Calculated properties

At the HSEsol level, the AlCu<sub>2</sub>Co<sub>2</sub>(10-11) surface [R-3m] (film 4.4 angstroms in thickness) shows a calculated bandgap energy of 0.00 eV.
According to HSE, InGa5PAs5 [P1] has a calculated bandgap energy of 1.22 eV.